Calculated properties

1. the aqueous oxidation of the Si-H bond of SiH(CH3)2-H (a cluster model of hydrogen-rich SiC or SiCO) by HO2⁻, 3 further explicit waters, etchant at 1 mol/L, one-step oxidation: r2SCAN-D4/SMD//B3LYP-D4 (remark: this method missed its lab check) Gibbs energy barrier at 25 °C (largest rise from the reactants or any minimum reached first) 49.3 kJ/mol, log10 of the Eyring rate per bond in s⁻¹ (25 °C, 1 mol/L of etchant) 4.2
2. N-on-O substitution near the SiO2/polar GaN interfaces, SiO2/GaN interface #1 (Ga-polar, (0001)), 1.3 Å on the amorphous SiO2 side, bonded to 1Ga+1Si: HSE06 (remark: one site in one model) net spin moment (charge state +3) 0.00 μB, length of the N atom's shortest bond, to N (charge state +3) 1.088 Å, intrinsic atomic orbital (IAO) charge of the N atom (charge state +3) 0.23 e
3. single phosphorus atom on a pristine suspended single-layer 1H-WSe2 membrane: RPBE-D3(0) on r2SCAN+rVV10 geometries (remark: r2SCAN+rVV10 missed the one such barrier measured; bonds of the sheet break open; a trap on the path costs more to leave; the atom probably desorbs more easily than it passes; partly strain, at r2SCAN+rVV10's lattice constant) barrier to pass through the sheet from where it lands 1.91 eV
4. amorphous indium gallium zinc oxide with an atomic ratio of In:Ga:Zn = 1:1:2, Zn atom (bonded to 4 O; to 5 O without the defect; 2.33 Å from the defect) at an O vacancy (charge +2; the missing O was bonded to 1 Ga and 3 Zn; nearest metals Zn at 2.1 Å, Zn at 2.3 Å, Ga at 2.9 Å, Zn at 2.9 Å and Zn at 3.4 Å): r2SCAN (remark: not checked against measurements; a learned potential made the glass; without the cell's charged background, about 0.2 eV higher per unit of positive charge; with the core hole its sign may differ) initial-state Zn 1s binding-energy shift (relative to its element's mean in the defect-free film) 0.48 eV, initial-state Zn 1s binding-energy shift (relative to the same atom without the defect) 0.08 eV
5. pristine (001) facet of C54-type TiSi2, surface Ti atom (bonded to 8 Si, and to F of the adsorbate; 0.1 Å above the adsorbate-free surface's top heavy atom) beside reacted CF2 (split into CF (on Si and Ti) and F (on Ti)), coverage 0.64 × 10¹⁴ cm⁻²: r2SCAN+rVV10 (remark: the thin slab distorts; the surface is metastable, as it has a lower form; other products may be lower) shortest bond length Ti-Si 2.68 Å, longest bond length Ti-Si 2.96 Å, bond length Ti-F (to the adsorbate) 1.80 Å
6. C (Fd-3m), interstitial Ag: r2SCAN with HSE06 band edges (remark: a lower state may be missing; not converged with the cell's size) zero phonon line (hole capture at charge -1) 2.97 eV, relaxation energy (hole capture at charge -1) 0.18 eV, mean phonon energy (hole capture at charge -1) 77 meV, lower bound on the Huang Rhys factor (hole capture at charge -1) 2.4, classical barrier to nonradiative capture (hole capture at charge -1) 10.59 eV, emission width at 300 K (hole capture at charge -1) 0.30 eV
7. Sc(MeCp)3 adsorbed on Al/Sc-terminated Al3Sc(111) precovered with 2.5 CH3CH(CH2)CH3 per nm², in-plane cell area 2.03 nm²: rev-vdW-DF2 shortest bond from adsorbate C to surface Sc 2.50 Å, longest Sc-C bond length within the adsorbate 2.54 Å, longest C-C bond length within the adsorbate 1.50 Å
8. amorphous indium gallium zinc oxide with an atomic ratio of In:Ga:Zn = 2:3:1, O atom (bonded to 1 In and 2 Ga; 2.55 Å from the defect) at an O vacancy with one H 5.5 Å away (charge +1; as H on metal; the missing O was bonded to 1 In and 2 Ga; the metals nearest to the vacant site are Ga at 1.8 Å, Ga at 2.1 Å, In at 2.3 Å, Ga at 2.8 Å and Ga at 3.3 Å): r2SCAN (remark: not checked against measurements; a learned potential made the glass; without the cell's charged background, about 0.2 eV higher per unit of positive charge; with the core hole its sign may differ) initial-state O 1s binding-energy shift (relative to its element's mean in the defect-free film) 0.03 eV, initial-state O 1s binding-energy shift (relative to the same atom without the defect) 0.41 eV
9. pre-reactive complex in the gas-phase reaction of PtF6 with CH3C(O)OH forming Pt(CH3C(O)O)F5 and HF, triplet state: PW6B95-D3(BJ)//ωB97X-D3(BJ) (remark: not checked against measurements; strong spin-orbit coupling is left out) enthalpy at 298 K relative to the separated reactants -115.4 kJ/mol
10. gaseous SiF2(NiPr2), name: (diisopropylamido)difluorosilicon: binary-encounter-Bethe (BEB) theory on G0W0 levels//ωB97X-D3(BJ) (remark: not checked against measurements) total electron-impact ionization cross section at 10 eV 0.231 Å², total electron-impact ionization cross section at 12 eV 0.671 Å², total electron-impact ionization cross section at 15 eV 2.38 Å², total electron-impact ionization cross section at 20 eV 7.33 Å², total electron-impact ionization cross section at 30 eV 15.2 Å², total electron-impact ionization cross section at 50 eV 22.1 Å²
11. amorphous ZnSnO3, reaction Sn-O + H2O → Sn-OH + H-O of one molecule with one Sn-O bond, lowest found in a search over such bonds: r2SCAN+rVV10 (remark: barely checked against measurements; a learned potential made the glass; probably about 0.2 eV too low, to judge by coupled cluster on molecules; the search is unsure in glasses with a metal; the molecule may have easier ways to react; the attacked bond doesn't fully break) transition-state energy (relative to the free gas and the empty glass) 0.23 eV
12. first transition state in the aqueous cleavage of the Si-O bond of Si(OH)2-O in the ring Si(OH)2O(SiH2O)4 (a cluster model of SiO2) by HF with HCl, 3 further explicit waters, etchant at 1 mol/L, its parts already together, associative path; at this point: Si-F forms and H transfer: ωB97M-V/SMD//B3LYP-D4 Si-O Wiberg bond order (bond to the leaving group) 0.61, intrinsic atomic orbital charge on the central Si 1.90 e, intrinsic atomic orbital charge on the leaving O -1.01 e, Si-F Wiberg bond order (forming bond) 0.24
13. elementary step RhF* → Rh* + F* on Rh(111) in the presence of 11.9 preadsorbed Zn* per nm², in-plane cell area 1.01 nm²: rev-vdW-DF2 (remark: this method puts whole depositions too far uphill; the surface itself rearranges; the layer rearranges into a higher form than its reference, and a lower one may exist) reaction energy (each species adsorbed separately) -0.14 eV
14. AlN, v_N-Zr_Al associate, charge -1, spin 1/2, about Cs symmetry, nucleus: Al with 4 N at 1.87 to 1.90 Å, 3.32 Å from the atom with the most spin, mean of 2 alike: DD-PBE0 on HSE06 geometries (remark: the isotropic part lacks core polarization) isotropic ²⁷Al hyperfine coupling a 8.03 MHz, axial ²⁷Al hyperfine coupling b (A∥ = a + 2b) 0.75 MHz
15. α-cristobalite SiO2(101) with 4.9 F per nm², N atom (bonded to 2 C and Zr; one of 3 alike) of intact adsorbed Zr(NMe2)4, coverage 0.61 per nm²: r2SCAN ΔSCF on r2SCAN+rVV10 geometries (remark: its lab check passed, but had no case like this; at best metastable, as a reacted form is lower) core-level N 1s binding energy (from the vacuum level of the adsorbate-free surface, calibrated to one measured line) 403.53 eV
16. Fe at the coincidence interface between Ru(0001) and β-Si3N4(0001), interfacial solute density of one atom per 1.58 nm², 25:3 surface cells in coincidence at 30°, Si3N4 side strained by 2.6% and 2.6%: RPBE (remark: the same calculation in r2SCAN missed its lab check; an idealized interface, with no sites tried inside the Si3N4; the fracture surfaces are metastable) Rice-Wang change in the work of separation per solute atom (negative if embrittling) (solute on the Ru fracture surface) 0.12 eV